Computed values

Fe2Co, (001) film, about 12 Å thick ({110} on the underlying cubic axes), with Ru for the outermost Fe by PW91 -> DOS within ~0.2 eV of E$_{F}$ 1.430 states/eV per atom, spin polarisation in the vicinity of the Fermi level -22.47 %, highest spin moment of any atom 2.518 μB
CdZnGeSiO$_{6}$ in R3, rhombohedral, Cu at the Cd position (Cu$_{\mathrm{Cd}}$), 1 in 4 by hybrid DFT (HSE06) (remark: doubtful) -> theoretical largest E$_{g}$ near the Fermi energy 2.961 eV